With r2SCAN, we obtain for tetragonal Ca<sub>2</sub>Pd<sub>4</sub>InSn<sub>3</sub> (P-4m2) an average net Bader charge per Ca atom of 1.46 e, an average net Bader charge per Pd atom of -0.92 e, an average net Bader charge per In atom of 0.31 e and an average net Bader charge per Sn atom of 0.15 e.
With r2SCAN, we obtain for orthorhombic Hf<sub>2</sub>NiN (Cmcm) an E<sub>f</sub> of -1.14 eV per atom.
Calculations on monoclinic Cu<sub>2</sub>HgGeSe<sub>2</sub>S<sub>2</sub> (C2) with r2SCAN yield an energy above the hull (EAH) of 19 meV per atom, a cohesive energy E<sub>c</sub> of 3.22 eV per atom, a calculated density of 6.01 g/cc and a ΔH<sub>f</sub> (incl. SOC) of -0.339 eV per atom.
With r2SCAN, we obtain for Co5Ir4 (I4/mmm) a number of 3d electrons per cobalt atom in filled states of 7.6, an E<sub>F</sub>-referenced center of mass of the occupied Co 3d partial DOS of -2.97 eV, a number of 5d electrons per iridium atom in filled states of 8.0 and an E<sub>F</sub>-referenced center of mass of the occupied Ir 5d partial DOS of -3.57 eV.
With r2SCAN+U+rVV10, we obtain for monoclinic CoMnO<sub>4</sub> (C2/m) a m<sub>e</sub>* at 13° from [10−1] of 0.81 m_0, a b-axis electron effective mass of 0.90 m_0 and a m<sub>e</sub>* at 28° from [101] of 2.1 m_0.
Calculations on monoclinic TlBeGaBr<sub>4</sub> (P2<sub>1</sub>/m) with r2SCAN+rVV10 yield an EFG V<sub>zz</sub> (Tl) of 2.80 ×10²¹ V/m², a quadrupole asymmetry parameter for thallium of 0.98, an EFG V<sub>zz</sub> (Be) of 0.061 ×10²¹ V/m², a quadrupole asymmetry parameter for beryllium of 0.63, a magnitude of e²qQ/h at the Be site of 0.077 MHz and a Be NQR frequency ν<sub>NQR</sub> (highest line) of 0.041 MHz.
With r2SCAN, we obtain for monoclinic Ti<sub>4</sub>C<sub>3</sub> (C2/m) a CIELAB lightness of 72, a CIE 1976 a* coordinate of 0.00, a b* of 1 and a chroma in the CIE L*a*b* colour space of 1.
Calculations on monoclinic Ta<sub>4</sub>Pd<sub>3</sub>S<sub>16</sub> (C2/m) with r2SCAN+rVV10 yield an E<sub>f</sub> of -0.75 eV per atom.
Calculations on triclinic Ag<sub>3</sub>Au<sub>4</sub>Ga<sub>4</sub> (P-1) with r2SCAN yield a number of 4d electrons per silver atom in filled states of 9.8, an E<sub>F</sub>-referenced center of mass of the occupied Ag 4d partial DOS of -4.88 eV, a number of 5d electrons per gold atom in filled states of 9.6, an E<sub>F</sub>-referenced center of mass of the occupied Au 5d partial DOS of -5.04 eV, a number of 4s electrons per gallium atom in filled states of 1.3 and an E<sub>F</sub>-referenced center of mass of the occupied Ga 4s partial DOS of -6.34 eV.
With r2SCAN, we obtain for Fe3Ni (Immm) a number of 3d electrons per iron atom in filled states of 6.7, an E<sub>F</sub>-referenced center of mass of the occupied Fe 3d partial DOS of -2.85 eV, a number of 3d electrons per nickel atom in filled states of 8.8 and an E<sub>F</sub>-referenced center of mass of the occupied Ni 3d partial DOS of -2.88 eV.
With r2SCAN+rVV10, we obtain for C2H12Cl4N6Zn (P-1) an energy above the hull (EAH) of 23 meV per atom, a cohesive energy E<sub>c</sub> of 3.77 eV per atom and a calculated density of 1.87 g/cc.
With r2SCAN+rVV10, we obtain for Cs4RbH5 (R-3m) a G of 7.2 GPa, an elastic modulus (E) of 17.7 GPa, a Poisson's coefficient ν of 0.23, a calculated density of 3.44 g/cc, a bulk modulus of 10.9 GPa and an elastic anisotropy (universal index) of 1.6.
With r2SCAN, we obtain for monoclinic Ag<sub>3</sub>GaAl<sub>2</sub> (P2<sub>1</sub>/m) a computed band gap E<sub>g</sub> of 0.00 eV.
With r2SCAN+rVV10, we obtain for tetragonal Ba<sub>5</sub>Hf<sub>4</sub>S<sub>13</sub> (I4/mmm) a conduction-band effective mass of 0.29 m_0.
Calculations on Li4GaIrO6 (C2) with r2SCAN yield a hole mass along the b-axis of 1.5 m_0, a hole mass along the a-axis of 2.6 m_0 and a hole effective mass perpendicular to the ab plane of 33 m_0.
With r2SCAN, we obtain for monoclinic Zr<sub>5</sub>Co<sub>2</sub> (C2/c) a R at λ = 450 nm of 54 %, a R at λ = 550 nm of 56 %, a R at λ = 633 nm of 57 % and a R at λ = 650 nm of 57 %.